First-principles data

formula; symmetry; system; method; remark; result; expt.
2H-SnS2; P-3m1; sheet, 2 layers; PBE+D3(BJ); -; ionisation energy 6.73 eV; SnS2 (P-3m1): ionisation energy 6.44 eV (single crystal, 300 K, slight surface contamination, possible band bending, XPS)
LiNb2O5; Pmmn; (010) surface, 6.1 Å film; DFT-PBEsol; -; E_surf 1.02 J/m²; -
BaPb3; R-3m; (0001) surface, 5.7 Å film; DFT-PBEsol; -; electronic density of states near the Fermi level (within about 0.2 eV) 0.463 states/eV per atom; -
TiSnS2Se2; Cm; -; DFT (LDA); doubtful: it includes the strain energy of another functional's geometry; ΔH_f -0.79 eV/atom; -
AgCuGa2Se4; I-4; Zn substituting for Ag, 1 in 4; DFT-PBE; -; "a 5.831 Å; lattice parameter c 11.47 Å; ⟨d⟩ from the doped site to its 4 NNs 2.532 Å; relative change in volume per atom 0.284 %"; -
B2 HfCo; Pm-3m; -; DFT-PBEsol; not the ground state; "electronic density of states near the Fermi level (within about 0.2 eV) 0.974 states/eV per atom; average Fermi velocity 3.603 10⁵ m/s; spin polarization near E_F -8.73 %; maximum site-projected spin moment 0.747 μB"; -
(100)-oriented ordered Hf0.5Ti0.5O2 surface; P-42_1m; 7.1 Å thick; DFT-PBEsol; -; CBM depth below vacuum 5.23 eV; -
MoSeTe; P6_3mc; -; DFT-r2SCAN; -; hole eff. mass (directional harmonic avg.) 0.989 m_0; -
(111)-oriented Cu3Pt surface; Pm-3m; 8.5 Å thick; WC; -; electronic density of states near the Fermi level (within about 0.2 eV) 0.373 states/eV per atom; -
ordered Cd0.5Zn0.5O; P4/mmm; -; PBEsol+SOC; -; electronic density of states near the Fermi level (within about 0.4 eV) 0.042 states/eV per atom; -
HfZrS4; C2/m; sheet, 3 layers; PBE+D3(BJ); -; cleavage energy E_cl 0.42 J/m²; -
tetrataenite (NiFe); -; (110) face, 10.5 Å thick; DFT-PBEsol; -; "average nearest-neighbor distance 2.448 Å; z_max − z_min of the slab's atomic positions 8.718 Å; shortest interatomic distance d_min 2.426 Å"; -
(11-20)-oriented CaGaGeH surface; P3m1; 6.2 Å thick; DFT-r2SCAN; -; E_surf 0.89 J/m²; -
CuPt-type In0.5Ga0.5P; -; -; LAK; -; calculated VBM–CBM gap 1.60 eV; band gap 1.8 eV (CuPt-ordered, 298 K, spontaneously ordered sample, approximate value)
NbW3Se8; Pmm2; neutral Se-on-W antisite (site 1 of 3), 24-atom cell, from the pure elements; r2SCAN+rVV10; doubtful: it includes the strain energy of another functional's geometry; defect formation enthalpy ΔH_f 4.91 eV; -
(001)-oriented cubic tin dioxide surface; Pa-3; 5.2 Å thick; SevenNet-0 (machine-learned potential); -; E_surf 1.22 J/m²; -